compound  symmetry  system  measured  theory  remark  result
3C-SiC  F-43m  +2.4% uniaxial strain along [001], other dimensions held  unstrained SiC (3C, F-43m): static permittivity 9.7 (298 K)  DFT (PBEsol)  -  static dielectric constant 10.5
CdCuIP  Pmm2, No. 25  P = 1 GPa  -  vdW-DF-C09  -  calculated band gap 0.00 eV
C₂HfTa  P4/mmm, No. 123  -  -  WC  -  density of states within about 0.2 eV of the Fermi level 0.269 states/eV per atom
BeSiZr  P6₃/mmc, No. 194  -1% isotropic strain within the (112̄0) plane  -  DFT (PBEsol)  -  energy relative to the unstrained cell 3.102 meV/atom; mean in-plane stress, positive in tension -3.454 GPa
Mg₂O₆SiTi  R3, No. 146  -  -  DFT (PBE)  -  lattice constant a 4.962 Å; lattice constant c 13.72 Å; density 3.755 g/cm³; mean distance to the nearest neighbour 1.871 Å; shortest distance from Ti to its first shell of neighbours 1.898 Å; longest distance from Ti to its first shell of neighbours 2.065 Å
GeO₆Si₂  C222, No. 21  -  -  optB88-vdW  doubtful  hole mass (harmonic mean over directions) 3.089 m_e
Ru4GePb  P-6  -  -  PET-OMat-S (machine-learned potential)  -  lowest optical phonon at the zone centre (negative if imaginary) -59.04 cm⁻¹
TaTi₂W₃  P3m1, No. 156  -0.8% isotropic strain within the (0001) plane  -  DFT (PBEsol)  -  density of states within about 0.2 eV of the Fermi level 1.061 states/eV per atom; energy relative to the unstrained cell 2.587 meV/atom; mean in-plane stress, positive in tension -2.824 GPa
AuCs₃Se  P6₃/mmc, No. 194  fixed Cs₃AuS cell  -  DFT (r2SCAN)  -  electron effective mass 0.59 m_e
Ge₄Se₄Sn₃Te₃  R3m, No. 160  +1.6% isotropic strain within the (0001) plane  -  DFT (PBEsol)  -  volume 25.9 Å³/atom
BaBr₃Cs  Pnma, No. 62  fixed CsSrBr₃ cell  -  HSE06@PBE  -  calculated smallest direct gap 5.880 eV
CuPt-ordered Ga₀.₅Al₀.₅As  R3m, No. 160  uniaxial strain ε = -1.5% along [0001]  -  DFT (LDA)  -  volume 22.2 Å³/atom